First-principles data

dissociative attachment process e + HfS2 → S + HfS⁻ in the gas phase / PBE0-D3(BJ)//ωB97X-D3(BJ) (remark: not checked against measurements) / thermochemical threshold at 0 K 3.47 eV